DFT results

At the r2SCAN on HSE06 geometries level, a Zr-on-Al substitution complexed with the N vacancy in 2H-AlN (charge -1, spin 1/2, about Cs symmetry, nucleus: Al with 4 N at 1.87 to 1.90 Å, 3.32 Å from the atom with the most spin, mean of 2 alike) shows a quadrupole coupling constant C$_Q$(²⁷Al) of 1.93 MHz and a Voronoi spin population of the atom of 0.002 electrons.
At the r2SCAN meta-GGA level, a Ga atom (bonded to 5 O; 3.75 Å from the defect) at an O vacancy (charge +2; the missing O was bonded to 1 In and 2 Ga; nearest metals In at 2.0 Å, Ga at 2.3 Å, Ga at 2.5 Å, Ga at 3.5 Å and Ga at 3.7 Å) in amorphous oxide with a metal composition of In:Ga:Zn = 2:3:1 (remark: not checked against measurements; a learned potential made the glass; includes a lasting rearrangement of the glass; without the cell's charged background, about 0.2 eV higher per unit of positive charge; with the core hole its sign may differ) shows a Ga 1s binding energy shift without final-state effects, relative to the Ga average in the defect-free film of 0.71 eV and an initial-state Ga 1s core-level binding energy shift relative to the same atom in the defect-free structure of 0.21 eV.
At the DD-r2SCAN level, a Rh-on-In substitution in bixbyite In$_2$O$_3$ (on the In site with 6 O neighbours at a mean 2.18 Å, net spin 2 μB at charge +2 and 1 μB at charge +1) shows a configuration-coordinate difference ΔQ between the q = +2 and q = +1 equilibrium geometries of 2.01 amu^½ Å and a maximum atomic displacement between charge states +2 and +1 of 0.17 Å.
According to r2SCAN+rVV10//rev-vdW-DF2, the reaction cyclo[CH(SiI2)CHCHCHCH]* → (Cp)* + SiI2* on Co/Si-terminated CoSi2(110) (remark: not checked against measurements; an adsorbate has partly split) has a reaction energy with each species adsorbed separately of 0.19 eV.
At the rev-vdW-DF2 level, the band of the Si-O stretch of OH bonded to Hf and Si (one mode per cell) at the reacting site after the step Hf-O-H* + SiH3(NiPr2) → Hf-O-SiH3* + HNiPr2 (earlier: HfCl4 binds at O-H and loses Cl as HCl, then H2O replaces the grafted group's Cl with OH, releasing HCl (three times)) on (101)-oriented alpha-cristobalite SiO$_2$ with 4.9 Q3 Si-OH surface sites per nm² (1.6 nm² cell) (remark: the product may have lower forms) shows an average length of the stretching bonds of 1.682 Å.
At the PBEsol on HSE06 geometries level, a B-on-C substitution complexed with a N-on-C substitution in zinc-blende SiC (3C polytype, charge +1, spin 1/2, about Cs symmetry, nucleus: Si with 2 C at 1.87 Å, 1 B at 1.91 Å and 1 N at 1.92 Å, 1.91 Å from the atom with the most spin) (remark: the isotropic part lacks core polarization) shows a ²⁹Si a$_{iso}$ of 15.2 MHz and a silicon-29 dipolar hyperfine coupling constant (A∥ − A$_{iso}$)/2 of 0.26 MHz.
According to LAK on r2SCAN geometries, an O atom (bonded to 1 In, 1 Ga and 2 Zn; 2.50 Å from the defect) at an O vacancy with one H 3.7 Å away (charge -1; as H on metal; the missing O was bonded to 1 Ga and 3 Zn; the metals nearest to the vacant site are Ga at 1.3 Å, Ga at 1.7 Å, Zn at 2.3 Å, Zn at 3.3 Å and Zn at 3.4 Å) in amorphous oxide with a metal composition of In:Ga:Zn = 1:3:6 (remark: such values missed their lab check; a learned potential made the glass; metals trap two of the electrons, and in HSE06 such forms are almost never as stable as charge +1; the sign means little, as η is near 1) has a C_Q(¹⁷O) of -1.65 MHz.
At the HSE06 on r2SCAN geometries level, an Rh atom dissolved interstitially in amorphous TiSi$_2$O$_6$ (charge -1, Fermi level at mid-gap, mean over cells' lowest sites) (remark: not checked against measurements; a learned potential made the glass) shows a solution energy referenced to the isolated Rh atom of -0.32 eV.